Calculated properties

formula; symmetry; method; volume after relaxation with a machine-learning potential only [Å3/atom]; MLFF formation energy at the MLFF-optimized geometry [eV per atom]; MLIP E_hull (MLIP-relaxed structure) [meV per atom]
Au3TlSe2; P-3m1; a learned potential, which relaxed it where DFT didn't; 25.42; -0.028; 90
Fe3Sc2Si4; Pmc2_1; a learned potential, which relaxed it where DFT didn't; 14.11; -0.507; 107
ReSrBaO4; I4mm; a learned potential, which relaxed it where DFT didn't; 14.51; -2.498; 74
BeLi2Br4; P-3m1; a learned potential, which relaxed it where DFT didn't; 22.22; -1.506; 47